Simulation summary

formula & space group & system & functional & result & experimental value \\
\hline
monoclinic Ca2Ti2MnO8 & C2/m & neutral fluorine interstitial (F_i), 26 atoms/cell & r2SCAN meta-GGA & net spin magnetization integrated over the cell 5 μ_B; largest local magnetic moment (spin contribution) 2.324 μ_B & - \\
orthorhombic ZrTiO4 (100) & Pmn21 & slab thickness = 3.9 Å & rigid-ion Morse (force field) & surface energy per unit area 0.83 J/m² & - \\
M'-YTaO4 (010) & - & slab thickness = 5.4 Å & DFT (PBEsol) & electron affinity (EA) 3.01 eV & - \\
rhombohedral SrCaCl4 & R-3m & - & MACE-MPA-0 (machine-learned potential) & c44 21.14 GPa & - \\
tetragonal BiOBr & - & atomically thin sheet, 1-layer-thick film & rVV10 & calculated band gap 2.31 eV & bulk BiOBr (P4/nmm): band gap = 2.6 eV (approximate value) \\
trigonal Sn2SSe3 & P3m1 & nitrogen atom occupying a sulfur lattice site (NS), 1 in every 4 substituted & PBE+D3(BJ) & calculated maximum gap around the Fermi energy 0.307 eV; calculated occupied-unoccupied gap 0.000 eV & - \\
cubic In3GaN4 & P-43m & hafnium atom occupying an indium lattice site (HfIn), 1 in every 12 substituted & PET-MAD-S 1.6 (machine-learned potential) & energy of substitution -3.80 eV & - \\
rhombohedral Sc2SeTe2 & R-3m & atomically thin sheet, 2L & PBE+D3(BJ) & workfunction 5.09 eV & - \\
monoclinic AlNbO4 (100) & - & slab thickness = 17.4 Å & MACE-MPA-0 (machine-learned potential) & surface energy per unit area 1.43 J/m² & - \\
BN & - & sulfur atom occupying a nitrogen lattice site (SN) in a sheet, 1 in every 16 substituted & DFT (PBEsol) & net spin magnetization integrated over the cell 1 μ_B; largest local magnetic moment (spin contribution) 0.044 μ_B & - \\
trigonal GaBBi2 & P3m1 & neutral native gallium interstitial (Ga_i), 36 atoms/cell & DFT (PBEsol) & electronic DOS in a window of about ±0.4 eV centered on the Fermi energy 0.287 states/eV per atom & - \\
orthorhombic NiGe & Pnma & (001) surface, 11.5 Å film & BLYP & electronic DOS in a window of about ±0.2 eV centered on the Fermi energy 0.475 states/eV per atom & - \\
K2MgCrF6 & I4/mmm & - & PET-OMat-S (machine-learned potential) & Debye characteristic temperature from elastic data 440.1 K & - \\
rhombohedral GaAlPSb & R3m & - & PET-OMAD-S (machine-learned potential) & average volume per atom 24.2 Å^3/atom & - \\
C40 NbSi2 (0001) & - & slab thickness = 8.8 Å & DFT (PBE) & workfunction 3.97 eV & NbSi2 (P6222): work function = 4.2 eV \\
spherocobaltite (CoCO3) & - & neutral carbon-site vacancy (VC), 40 atoms/cell & DFT (PBE) & mean outward displacement of first-shell atoms from the defect site 0.342 Å; largest atomic shift in the host crystal 0.355 Å & - \\